DFT results

| crystal | space group | system | theory | remark | result |
|---|---|---|---|---|---|
| RhAl | #221 | solute Zn atoms, element-rich limits at μ_i = μ_i(pure element) or where a vacancy formation energy reaches zero, other compounds neglected | optB86b-vdW on r²SCAN geometries | the same calculation in r2SCAN missed its lab check | activation energy for Al-vacancy-mediated diffusion at equilibrium under Rh-rich conditions, referenced to the most stable site 2.03 eV; equilibrium activation energy Q for diffusion via Al vacancies in the Al-rich limit, measured from its lowest-energy site 3.76 eV |
| amorphous InGaZnO4 bearing 6.9 OH groups per square nanometer | - | F atom (bonded to C; one of 6 alike) of intact adsorbed hexafluoroacetylacetone (enol), 0.86 nm⁻² coverage | r²SCAN ΔSCF on r²SCAN+rVV10 geometries | not checked against measurements; one small patch, and a learned potential made the glass; the surface is metastable, as it has a lower form; at best metastable, as a reacted form is lower; a bond of the surface opens | F 1s binding energy shift with respect to F bonded to C in Hhfac vapor, average of 6 like atoms -1.35 eV; initial-state part of the F 1s shift (relative to F bonded to C in gaseous Hhfac, a mean over 6 such atoms) -0.54 eV; final-state (screening) part of the F 1s shift (relative to F bonded to C in gaseous Hhfac, a mean over 6 such atoms) -0.81 eV |
| amorphous In-Zn oxide (In:Zn = 2:1) | - | In atom (bonded to 5 O and 1 H; to 6 O without the defect; 2.26 Å from the defect) at an O vacancy holding two H (charge 0; as two H on metals; the missing O was bonded to 4 In; nearest metals In at 2.1 Å, In at 2.3 Å, In at 2.4 Å, In at 2.8 Å and Zn at 3.7 Å) | HSE06 on r²SCAN geometries | such values missed their lab check, which had only other elements; a learned potential made the glass | ¹¹⁵In quadrupole coupling C_Q (eQV_zz/h) -160 MHz |
| oxygen interstitial near the heterointerface of an amorphous HfO2 film on amorphous InGa3Zn2O8 | - | 0.1 Å past interface 2 into the amorphous HfO2, for q = +2 bound to 1 In + 2 O, for q = -2 bound to 2 Ga + 1 In + 1 Zn | HISS | one site in one model; shallow levels aren't counted; the defect moves or rebonds away from this site; its depth differs with its charge | stable charge state q at E_F = E_V (amorphous InGa3Zn2O8) 2 e; q at E_F = E_CBM of amorphous InGa3Zn2O8 -2 e |